First-principles data

Q: What does LDA on PBEsol geometries give for Ag randomly substituted for Ru in RuAl (#221) (2.8 defects per 100 lattice sites, i.e. 6% of the Ru sublattice)?
A: The N(EF) is 0.74 states/(eV atom).

Q: What does r²SCAN on r²SCAN+rVV10 geometries give for a substrate-free Hf0.5Zr0.5O2 film with a thickness of 8 cation layers, cut parallel to the (011) plane of the polar Pca21 crystal (Ps along c, interleaved Hf and Zr atomic layers, double-sided HCl adsorption, 3 per side per 37 Å² cell) (remark: not checked against measurements; it may have no barrier to the lower form; some molecules are loosely bound and turn easily; sensitive to the arrangement of H; only metastable)?
A: The E_vac at the face with positive polarisation charge referenced to E_vac at the face with negative polarisation charge is -0.62 eV.

Q: What does HISS give for a Si vacancy close to the Si(001)/SiO2 interface in model no. 3 (0.5 Å past interface 1 into silicon, position bonded to 4 Si, electron chemical potential at the Si VBM, atomic chemical potential from Si) (remark: one site in one model; not checked against measurements)?
A: The defect formation energy in charge state -1 is 3.02 eV.

Task: estimate the RPBE//rev-vdW-DF2 result for the reaction Hf(NH)I3* → HfI3* + NH* on Hf/N-terminated HfN(100) (remark: no saddle was found on the path).
Answer: barrier along the proposed path, relative to the adsorbed reactant 2.40 eV

Q: What does r²SCAN+rVV10 give for a free-standing (001) slab of antipolar orthorhombic (Pbca) HfO2 with 6 cation layers (indexed using lattice constants 10.0 × 5.2 × 5.0 Å, uncoated, 1 V_O and 2 Hf-site Gd per lateral cell of 52 Å², dopants confined to the outermost cation plane) (remark: this method missed its lab check; includes a rearrangement of a face with the dopants in the middle)?
A: The segregation energy E_seg relative to the centre of the film (negative if favourable) is -0.755 eV per Gd.

Task: estimate the r²SCAN+rVV10 result for tetragonal (P42/nmc) ZrO2 with Ca on 6.25% of the cation sites and Mo on 6.25% of the cation sites (stress-free, one quasi-random Zr28Ca2Mo2O64 cell) (remark: this method missed its lab check).
Answer: energy difference from the polar Pca2_1 phase, E − E(Pca2_1) -20.7 meV per formula unit

Task: estimate the LAK with a full core hole on r²SCAN geometries result for an O atom (neighbours Ga at 1.87 Å (which has 4 O), Ga at 1.89 Å (4 O), In at 2.11 Å (5 O); 2.23 Å from the defect) at an O vacancy (charge 0; the missing O was bonded to 3 Ga; nearest metals Ga at 1.5 Å, Ga at 1.6 Å, Ga at 2.3 Å, In at 3.1 Å and Ga at 3.4 Å) in amorphous In-Ga oxide (In:Ga = 1:5) (remark: such values missed their lab check; a learned potential made the glass).
Answer: O K-edge XAS onset shift vs. the same atom in the defect-free structure 0.10 eV and O K-edge XAS centroid shift vs. the same atom in the defect-free structure -0.16 eV

Q: What does r²SCAN+rVV10 give for the band of the rock of CH3 bonded to Al (mixed with the rock of CH3 bonded to Al and Mo; the higher in wavenumber of 2 such; one mode per cell) at the reacting site after the step AlMe3 → AlMe2* + Me* on clean Mo(110) surface (1.1 nm² supercell) (remark: not checked against measurements; the product may have lower forms)?
A: The absolute IR intensity A per cell (E-field perpendicular to the surface) is 14 km/mol.

Task: estimate the harmonic transition-state theory on r²SCAN+rVV10//rev-vdW-DF2 result for the reaction hfac* → CHC(CF3)O* + CF3CO* on Rh(100) (hfac: hexafluoroacetylacetonate) (remark: the same calculation in rev-vdW-DF2 missed its lab check on barriers).
Answer: lg(k_fwd/s⁻¹) at 200 °C 7.3, lg(k_fwd/s⁻¹) at 300 °C 8.4, lg(k_fwd/s⁻¹) at 400 °C 9.1 and log10 of the reverse rate coefficient in s⁻¹ per surface site at 300 °C, for unit coverages of the reacting species 2.1

Task: estimate the RPBE result for a single V adatom on bare β-Mo2N(001) (remark: the same calculation in r2SCAN+rVV10 missed its lab check on metal adatoms).
Answer: adatom adsorption energy, E_ads = E(slab+atom) − E(slab) − E(atom) -3.243 eV

Q: What does HSE06 give for the complex formed by substitutional B and substitutional B in C (#227) (-1 charge state, S = 1/2, near-D3d symmetry)?
A: The net spin magnetization summed over all B sites is 0.62 electrons and the net spin magnetization summed over all C sites is 0.38 electrons.

Q: What does rev-vdW-DF2 give for the reaction Cu(acac)* → Cu* + acac* on Al/Cu-terminated θ-CuAl2(101) (acac: acetylacetonate) (remark: this method missed its lab check; the surface itself rearranges; no saddle, as the path falls straight to the products; the top lies below the separated reactants or products)?
A: The barrier along the proposed path, relative to the adsorbed reactant is -0.08 eV.

Task: estimate the harmonic transition-state theory on optB88-vdW//rev-vdW-DF2 result for the reaction Ni(EtCp)* + O* → Ni(cyclo[C(CHCH3)CHCHCHCH])* + OH* on Ni(111) (remark: the same calculation in rev-vdW-DF2 missed its lab check on barriers; an adsorbate's ring lies on the surface, and has nearly left its metal; the barrier may be too low, as DFT didn't follow the whole path).
Answer: log10 of the reverse rate coefficient in s⁻¹ per surface site at 300 °C, for unit coverages of the reacting species 8.5

Task: estimate the PBEsol at r²SCAN's lattice result for the complex formed by a Ti-for-Ga substitution and H at an interstitial site in monoclinic Ga2O3 (charge +1, at a 6-fold site of Ga, C1 symmetry, local vibrational mode: the highest of 2, mainly a stretch of O-H) (remark: rough, as the stretch pulls hard on its neighbours).
Answer: harmonic vibrational frequency 3035 cm-1

Task: estimate the r2SCAN result for the complex formed by a Ca-for-Hf substitution and Cu at an interstitial site in monoclinic HfO2 (charge -1, atom: Cu with 4 O at 1.88 to 2.37 Å, 3 Hf at 2.63 to 2.84 Å and 1 Ca at 2.68 Å, part of the defect).
Answer: ground-state partial charge on copper from Bader analysis 0.63 e

Q: What does TASK on r²SCAN geometries give for F-43m CdTe containing 4.5×10²⁰ cm⁻³ of Cl_Te defects (3.12% of Te sites) (periodic dopant array, charge state q = 0, cell fixed to the undoped r2SCAN+rVV10 lattice, no SOC) (remark: not checked against measurements)?
A: The εF − εc for rigid undoped-host bands at matched electron concentration is 0.881 eV and the g(EF) of the undoped host in the rigid-band model at equal electron concentration is 1.6e+21 per eV per cm³.